Computed values

amorphous In-Ga oxide (In:Ga = 1:1), In atom (bonded to 6 O; 2.65 Å from the defect) at an O vacancy holding one H (charge -1; as H on metal; the missing O was bonded to 3 In and 1 Ga; nearest metals Ga at 1.9 Å, In at 2.4 Å, In at 2.6 Å, In at 2.7 Å and In at 3.1 Å) by r²SCAN (remark: such values missed their lab check, which had only other elements; a learned potential made the glass; it may ionize in a larger cell; metals trap two of the electrons, and in HSE06 such forms are almost never as stable as charge +1; includes a lasting rearrangement of the glass) → QCC C_Q for In-115 -185 MHz, electric field gradient asymmetry parameter 0.58
reaction Rh(CH2CHCH2)(CO)2* + O* → Rh(CH2CHCH)(CO)2* + OH* on Rh(111) precovered with 7.9 O per nm², 1.01 nm² cell by RPBE//rev-vdW-DF2 (remark: the layer rearranges into a higher form than its reference, and a lower one may exist; the search may have missed a lower arrangement of the layer) → reaction barrier referenced to the separately adsorbed reactants 1.72 eV, transition-state destabilisation relative to the clean surface, both energies referenced to the gas (positive = less stable) 2.71 eV
Ir(111)-(2×2) with 0.25 ML of O in fcc sites, surface O atom (bonded to Ir, and to Ta of the adsorbate; 0.7 Å above the adsorbate-free surface's top heavy atom) beside intact adsorbed TaF5, coverage 0.98 per nm² by RPBE ΔSCF on r²SCAN+rVV10 geometries (remark: its lab check passed, but had no case like this; a bond of the surface opens) → O 1s core-level binding energy relative to EF (calibrated against one experimental peak) 529.24 eV
cleavage reaction N2H4(a) → 2 NH2(a) on the N(CH3)2-covered Mo(321) facet (3.6 N(CH3)2 per square nanometre), 1.11 nm² cell by rev-vdW-DF2 (remark: this method missed its lab check on clean surfaces' barriers) → energy barrier for the surface reaction from the adsorbed initial state 0.41 eV, activation energy of the reverse reaction from the separately adsorbed products 3.53 eV, transition-state destabilisation relative to the clean surface, both energies referenced to the gas (positive = less stable) 0.94 eV